compound & space group & system & method & remark & result \\
\hline
GaF₃(01-12) (6-fold coordinated site) & - & reaction Ga(C2H5)2* + F* + Zn(C2H5)2(g) → Ga(C2H5)3* + ZnF(C2H5)(g) at a top Ga atom (originally bonded to 6 F), in-plane supercell area: 2.01 nm2 & r²SCAN+rVV10 & not checked against measurements; a state may be metastable & energy change on ligand uptake -0.07 eV \\
diamond cubic Si & Fd-3m & Bi on Si's site next to interstitial Si, charge 0, spin 1/2, about Cs symmetry, nucleus: Bi with 5 Si at 2.53 to 3.06 Å, part of the defect and with the most spin & HSE06 & the isotropic part lacks core polarization & Fermi contact hyperfine coupling of ²⁰⁹Bi -764 MHz; anisotropic ²⁰⁹Bi hyperfine constant b (A∥ = a + 2b) 450 MHz \\
reaction of adsorbed Ta(CH₃O)₅(NH₂) with adsorbed H to form adsorbed Ta(CH₃O)₄(NH₂) and CH₃OH on the N-terminated (10-11) surface of ε-TaN & - & - & rev-vdW-DF2 & this method missed its lab check & E_act vs. separately adsorbed reactants 1.98 eV \\
isolated Mn(ads) at step B (triangular microfacet) of Au(111) & - & - & transition-state theory on r²SCAN+rVV10 & this method missed its lab check on barriers; the adatom is metastable, as it's lower once it enters or rearranges the surface; only a scale, as the barrier is under 3 kT & terrace hopping rate per path at 25 °C 1.6e+11 s⁻¹; terrace hopping rate per path at 100 °C 2.7e+11 s⁻¹; terrace hopping rate per path at 250 °C 4.9e+11 s⁻¹; terrace hopping rate per path at 400 °C 7e+11 s⁻¹ \\
gas-phase formation of MoO₂(C₂H₅)I and Al(C₂H₅)₂I from MoO₂I₂ and Al(C₂H₅)₃ via ligand exchange & - & - & CCSD(T)//ωB97X-D3(BJ) & not checked against measurements & enthalpy change of the reaction at 298 K -48.9 kJ mol⁻¹ \\
Ti2AlC & P63/mmc & Pt migration by the vacancy mechanism, on Al's site, paired with a vacancy of Al & r2SCAN & this method missed its lab check; diffusion in real samples may be far faster & Ea for diffusion, equilibrium cv, vs. bulk Al 3.71 eV \\
organosilicate glass (SiCOH) with one methyl group to three Si (modelled as Si30C10O55H30) & - & reaction Si-O + CH3OH → Si-OCH3 + H-O of one molecule with one Si-O bond, at one 1.6 Å bond picked as typical, with the attacked Si bonded to 4 O, and the leaving O to 2 Si at an angle of 147° to the bond & PBE0-D3(BJ) on r²SCAN+rVV10 geometries & the glass is a bond-switching model & calculated Eg(Γ) before the molecule arrives 8.00 eV; calculated Γ-point band gap of the supercell in the pre-reaction complex 7.15 eV; calculated cell bandgap at the Γ point after the reaction 7.68 eV \\
wurtzite GaN & P63mc & Ge on Ga's site next to Mn on Ga's site, charge +1, spin 2, about C1 symmetry, nucleus: Ga with 4 N at 1.93 to 1.98 Å, 3.18 Å from the atom with the most spin & HSE06 & the isotropic part lacks core polarization & principal value of A(⁶⁹Ga) closest to zero 16.2 MHz; middle principal value of A(⁶⁹Ga) by magnitude 16.3 MHz; largest-magnitude principal value of the ⁶⁹Ga hyperfine tensor 19.0 MHz \\
bare Ta(110) & - & surface Ta atom (bonded to 10 Ta, and to 2 C of the adsorbate; 0.1 Å above the adsorbate-free surface's top heavy atom) beside reacted GaMe3 (split into CH3Ga (on Ta) and 2 × CH3 (on Ta)), coverage 0.81 per nm² & r²SCAN on r²SCAN+rVV10 geometries & other products may be lower & Ta Bader charge (ground state) 0.46 e; final-state partial charge on Ta from Bader analysis, including the charge of the core hole -0.25 e \\
oxygen loss from adsorbed HCOOH (HCOOH* → CHOH* + O*) on the Rh(211) slab carrying 1.7 preadsorbed C5H4Me groups per nm² & - & periodic surface cell of 1.78 square nanometres & harmonic transition-state theory on r²SCAN+rVV10//rev-vdW-DF2 & the same calculation in rev-vdW-DF2 missed its lab check on clean surfaces' barriers; the layer has a lower arrangement that the search missed; the slab's lower magnetic state isn't used & log10 kf(200 °C) in s⁻¹ 2.9; log10 kf(300 °C) in s⁻¹ 4.5; log10 kf(400 °C) in s⁻¹ 5.6; log10 of the reverse rate constant in s⁻¹ at 300 °C, per site at unit coverages 2.5 \\
α-cristobalite SiO2(101) with 4.9 single silanols per nm² & - & reaction O-Si(OMe)3* + H2O → O-Si(OH)(OMe)2* + MeOH (co-reactant's ligand exchange; following O-H* + Si(OMe)4 → O-Si(OMe)3* + MeOH; the grafted Si is bonded to one O of the surface), 1.63 nm² cell & transition-state theory on r²SCAN+rVV10 & this method missed its lab check on barriers; a higher saddle may lie on the way & log10(kf/s⁻¹) at 300 °C starting from the adsorbed pre-reaction complex 1.7; log10(kf/s⁻¹) at 400 °C starting from the adsorbed pre-reaction complex 3.0 \\
diamond (carbon) & - & substitutional Ir atom (Ir(C)), total spin moment of 0 μB in the +1 charge state and 1 μB in the 0 charge state & HSE06 & - & (+/0) defect level above the top of the valence band 3.13 eV; (+/0) defect level below the bottom of the conduction band 2.17 eV \\
corundum (aluminium oxide) & - & Nb atom occupying an Al lattice site (Nb(Al)), total spin moment of 2 μB in the 0 charge state and 3 μB in the -1 charge state & HSE06 & such values missed their lab check & FWHM at 0 K of the luminescence from hole capture by a centre of charge -1 0.74 eV \\
amorphous gallium zinc oxide with an atomic Ga:Zn ratio of 1:2 & - & O atom (neighbours Zn at 1.86 Å (which has 2 O), Zn at 1.90 Å (4 O), Zn at 2.05 Å (4 O), Zn at 2.10 Å (4 O); 2.67 Å from the defect) at an O vacancy (charge 0; the missing O was bonded to 1 Ga and 3 Zn; nearest metals Zn at 1.4 Å, Ga at 1.7 Å, Zn at 2.5 Å, Zn at 2.7 Å and Zn at 2.8 Å), broadened by 1 eV, energy scale aligned to the experimental peak of ZnO & r²SCAN with a full core hole & such values missed their lab check; a learned potential made the glass & onset energy of the oxygen K-edge NEXAFS spectrum at the 0.25 Mb level 531.91 eV; spectral centroid Ec of the oxygen K-edge absorption in the range 528 to 548 eV 538.74 eV; O K-edge XANES peak energy (peak 1 of 2) 534.6 eV; O K-edge absorption peak energy (2nd of 2 peaks) 536.7 eV \\
amorphous Ga-Zn oxide (Ga:Zn = 2:1) & - & O atom (neighbours Ga at 1.87 Å (which has 4 O), Ga at 1.89 Å (4 O), Ga at 1.95 Å (5 O)), defect-free, quenched sample 4, 1 eV broadening, energy scale calibrated to ZnO's measured peak & r²SCAN with half a core hole & such values missed their lab check; a learned potential made the glass & onset energy of the oxygen K-edge NEXAFS spectrum at the 0.25 Mb level 532.92 eV; spectral centroid Ec of the oxygen K-edge absorption in the range 528 to 548 eV 539.08 eV; O K-edge XANES peak energy (peak 1 of 2) 535.3 eV; O K-edge absorption peak energy (2nd of 2 peaks) 538.1 eV \\
Pt at the Σ17 (530)[001] symmetric tilt grain boundary in bcc Mo & - & substituting on the most open Mo site, one solute atom per 0.87 nm² & r2SCAN & this method missed its lab check & E_seg relative to a substitutional site in bulk Mo (negative if bound) -0.87 eV \\